First-principles data

Formula  Symmetry  Case  Functional  Phonon frequency below which 50% of the heat is carried for a grain size of 100 nm [cm^-1]  Phonon frequency below which 90% of the heat is carried for a grain size of 100 nm [cm^-1]
Ag2AsPS4  P1  calculated at 300 K  r2SCAN+rVV10  31  96
ZnMnCr2F8  C2/m  at 300 K  r2SCAN+U  81  244
GdScO3  R-3  calculated at 600 K  DFT (r2SCAN)  65  272
Ba2ScAlS5  Cmc21  at 300 K  r2SCAN+rVV10  61  200